With r2SCAN+rVV10, we obtain for tetragonal P42/nmc ZrO2 with Ce substituting 6.25% of the cations (clamped to the polar phase's (111) plane at +3% biaxial strain, in its own lowest orientation, one quasi-random Zr30Ce2O64 cell) (remark: the tetragonal cell is distorted, and is tetragonal only on average) a mean Born effective charge of Ce of 5.45 e, a mean Born effective charge of Zr of 5.39 e and a mean Born effective charge of O of -2.70 e.